Simulation summary

| formula | symmetry | method | result |
|---|---|---|---|
| Y4SiSe2S | P2/m, no. 10 | r²SCAN | unscreened Drude ħω_p 4.13 eV; lowest of the three principal unscreened plasma energies 3.67 eV; lowest bulk plasmon energy 16.85 eV; total solar absorptance of an opaque surface 57 %; visible transmittance T_vis at a film thickness of 10 nm 54 %; spectral width of the indefinite-permittivity range 0.00 eV |
| NaBaBO3 | C2/m | r²SCAN | electron density-of-states effective mass 0.62 m0; effective density of states at the conduction band edge at 300 K 1.2e+19 cm⁻³; spacing of the two lowest CBs 1.66 eV; hole eff. mass 5.4 m0; DOS effective mass m*_DOS (holes) 6.0 m0; effective density of states in the valence band at 300 K 3.7e+20 cm⁻³ |